Calculated properties

At the r2SCAN meta-GGA level, an O atom (bonded to 1 In and 2 Ga; 3.16 Å from the defect) at interstitial H (charge +1; as a hydroxyl; nearest metals Ga at 2.4 Å, Zn at 2.5 Å, Ga at 2.8 Å, Zn at 2.9 Å and Ga at 3.1 Å) in amorphous In-Ga-Zn-O (In:Ga:Zn = 3:2:1) (remark: not checked against measurements; a learned potential made the glass; without the cell's charged background, about 0.2 eV higher per unit of positive charge; with the core hole its sign may differ) shows an initial-state chemical shift of the O 1s binding energy from its mean in the defect-free film of 0.15 eV and an O 1s binding energy shift without final-state effects, relative to the same atom in the absence of the defect of 0.26 eV.

At the HSE06 hybrid DFT level, polar orthorhombic (Pca21) ZrO2 with La on 6.25% of the cation sites, Sc on 6.25% of the cation sites and compensating vacancies on 3.12% of the O sites (stress-free, one quasi-random Zr28La2Sc2O62 cell) (remark: a more distorted form of the stress-free polar phase is lower) shows a one third of the trace of the static dielectric tensor at fixed strain of 25.9, a static dielectric constant for E ∥ a (long axis), clamped cell of 21.9, a static dielectric constant along b at fixed strain of 26.0 and a static k value along the polar c axis at fixed strain of 29.8.

According to ωB97M-V/C-PCM//B3LYP-D4, the H3PO4-assisted hydrolysis of the Si–N bond of SiF2-NH in the SiF2NH(SiH2NH)3 ring (a silicon nitride cluster model) in aqueous solution (with 3 extra explicit water molecules and 1 M etchant, via an associative route) (remark: this method missed its lab check) has a ΔG(separated reactants → adduct IM3) at 25 °C of 24.3 kJ mol⁻¹, a Gibbs free energy of the fourth transition state (H transfer) relative to the separated reactants at 25 °C of 33.9 kJ mol⁻¹, a G_rel of the 4th intermediate (adduct, 25 °C, separated reactants as reference) of -7.5 kJ mol⁻¹, a Gibbs free energy of the fifth intermediate (adduct) relative to the separated reactants at 25 °C of -39.9 kJ mol⁻¹, a G_rel of intermediate 6 (adduct, 25 °C, zero at isolated reactants) of 21.3 kJ mol⁻¹ and a relative Gibbs energy of transition state 7 (separated reactants = 0), Si–O bond cleavage, 25 °C of 53.1 kJ mol⁻¹.

At the harmonic transition-state theory on r²SCAN+rVV10//rev-vdW-DF2 level, the reaction Ti(CH3)Cl3* + H* → Ti(CH3)Cl2* + HCl* on Si-terminated C49-TiSi2(021) (axes a < c < b) (remark: the same calculation in rev-vdW-DF2 missed its lab check on barriers; an adsorbed state has a lower form, perhaps behind a barrier; only an estimate, as no saddle converged) shows a log10(kf/s⁻¹) at 200 °C, per site at unit coverages of 1.9, a log10(kf/s⁻¹) at 300 °C, per site at unit coverages of 3.8 and a log10(kf/s⁻¹) at 400 °C, per site at unit coverages of 5.1.

According to dielectric-dependent range-separated hybrid r²SCAN, Nb on Mo's site beside O on Se's site in free-standing monolayer 2H-MoSe2 (remark: such values missed their lab check) has an ε(+1/0) − Ev of 0.00 eV, an Ec − ε(+1/0) of 2.44 eV, an ε(+1/0) vs. vacuum of -5.99 eV, an ε(0/-1) − Ev of 0.91 eV, an Ec − ε(0/-1) of 1.52 eV and an ε(0/-1) vs. vacuum of -5.07 eV.

According to binary-encounter-Bethe (BEB) theory on Hartree-Fock orbitals with an ωB97M-V threshold, gaseous AlCl3(NH3) (name: amminetrichloroaluminium) (remark: this method missed its lab check) has a maximum total EI cross section of 14.6 Å².

According to rev-vdW-DF2, HfSSe (Se-Hf-S from the top) on HfSe2 in the AbC AbC stacking (bottom-up stacking notation, uppercase anions, strained into a commensurate 1×1 cell) (remark: not checked against measurements) has a potential step (top vacuum minus bottom vacuum) of -3.0 mV, an interlayer C-mode frequency (rigid-layer approximation) of 15.3 1/cm and a rigid-layer LBM frequency of 29.4 1/cm.

At the r2SCAN meta-GGA level, a Ga atom (bonded to 4 O at 1.86 to 1.99 Å) in amorphous In-Ga-Zn-O (In:Ga:Zn = 3:1:1) (quenched, defect-free, sample ID 8) (remark: such values missed their lab check; a learned potential made the glass) shows a NQCC C_Q for Ga-71 of 13.8 MHz and a ηQ of 0.61.

At the r²SCAN+rVV10 level, Pb_W in free-standing monolayer 2H-WSe2 (remark: a lower bound, as the guest's own compounds aren't counted; not checked against measurements) shows a formation energy of the neutral defect under W-rich conditions, with μ_Pb referenced to fcc Pb of 5.20 eV and a formation energy of the neutral defect under Se-rich conditions, with μ_Pb referenced to fcc Pb of 3.58 eV.

According to HSE06 ΔSCF on r²SCAN+rVV10 geometries, a Si atom (in SiH2; bonded to 2 H, and to 2 O of the surface) of reacted SiH2I2 (split into SiH2 (on O) and 2 × I (on Zn)) on hydroxyl-terminated wurtzite ZnO(0001) with bridging OH at a surface density of 5.6 nm⁻² (surface concentration Γ = 0.92 nm⁻²) (remark: not checked against measurements; the slab has an unscreened polarization field; other products may be lower) has a chemical shift of the silicon 2p3/2 binding energy relative to Si with 2 H and 2 I neighbours in SiH2I2 vapour of -3.38 eV.

At the r²SCAN+rVV10 level, the etch step H(g) → H (on the site's own Ge), with the surface's Ge-Si and Ge-Cl parted, and Si-Cl formed (the first reaction of H• near the Ge-Si back bond of (*Si)GeCl3; once the site has reacted with 2 Cl2) on Si0.5Ge0.5(100)-(2×1), with one Cl on each dimer atom (at a site where one Ge atom starts bonded to Cl at 2.17, Cl at 2.17, Cl at 2.17, Si at 2.52 Å, 1.22 nm² cell) (remark: includes the strain of a crowded layer; one random arrangement of the alloy; the path was followed in a higher electronic state) shows a bond distance of the new Ge–H bond in the final state of 1.52 Å.

According to r2SCAN meta-GGA, the Si–Si solute pair (both atoms on Ru lattice sites) in Ru (space group P6_3/mmc, no. 194) (separated by 3.82 Å, their lattice sites by 3.79 Å, 4 host atoms adjacent to both, 96-site supercell) has a change in relaxation volume upon pair formation of 0.0 Å³, a maximum host-atom displacement of 0.03 Å, a Bader charge on Si of 0.34 e, a d_min(Si-Ru) of 2.63 Å and a displacement of Si from the ideal lattice site of 0.02 Å.

According to LAK + Landauer transport, S substituting for Al at the Σ3 (112)[1-10] symmetric tilt grain boundary of L1₂ Al3Sc (solute concentration per unit boundary area: 1.22 nm⁻²) (remark: the same calculation in r2SCAN missed its lab check on pure metals' clean boundaries; may not be converged) has a solute-induced increase in specific grain boundary resistance of 0.030 fΩ m², a specific resistance (resistance × area) of 1.81 fΩ m², a R̄ of 50.3 % and a Landauer conductance per unit cross-sectional area of 0.2786 ×10¹⁵ S/m².

At the HSE06 hybrid DFT level, the O–Zr complex (O(i)–Zr(Y)) in cubic Y2O3 (space group Ia-3, no. 206) (lowest formation energy configuration for each q) (remark: the supercell may bias an open shell's anisotropy; unreliable, as a carrier is only weakly bound; not checked against measurements) shows a change in charged-state formation energy at EF = VBM, q = -2, hydrostatic ΔV/V = -1.5% of 65 meV, a change in charged-state formation energy at EF = VBM, q = -2, hydrostatic ΔV/V = +1.5% of -68 meV, a ΔEf at -2% biaxial strain in the (001) plane, lowest-energy defect orientation, q = -2, EF = E_VBM of 53 meV, a ΔEf at +2% biaxial strain in the (001) plane, lowest-energy defect orientation, q = -2, EF = E_VBM of -178 meV, a formation enthalpy change of the defect in charge state -2 with uniaxial loading along [110] to -1% strain, preferred orientation, Fermi energy at the valence-band edge of -23 meV and a formation enthalpy change of the defect in charge state -2 with uniaxial loading along [110] to +1% strain, preferred orientation, Fermi energy at the valence-band edge of -59 meV.

According to HISS, an O vacancy near the interface of Al2SiO5 on GaN(0001) (5.0 Å into the amorphous Al2SiO5 from interface 1, the Ga face, (0001), of GaN against Al2SiO5, total charge 0, reaction: the O vacancy + H2 → 2 H on its cations) (remark: one path at one site in one model; may include a change elsewhere in the stack; not checked against measurements) has an IS energy referenced to the separated reactants, neutral site and gas-phase H2 of 0.08 eV, an energy at the top of the minimum-energy path relative to the unreacted neutral site and isolated H2 of 2.02 eV and a formation energy of the final state from the neutral site and gas-phase H2 of -0.66 eV.

According to DD-PBE0 on HSE06 geometries, Ti on Hf's site next to interstitial H in HfZrO4 (space group Pc) (polar orthorhombic phase, Hf and Zr in alternate (001) planes, charge -3, spin 1, about C1 symmetry, nucleus: Ti with 7 O at 2.18 to 2.42 Å, part of the defect and with the most spin) has an integrated spin magnetization in the atom's Voronoi volume of 1.640 electrons.